A neutral Au-on-Al antisite (site 2 of 3) in Sr2MgAu3Al4 in P-4m2, tetragonal (30-atom cell, from the pure elements) was studied in HSE06 (remark: doubtful: it includes the strain energy of another functional's geometry), where its energy of formation equals 0.60 eV.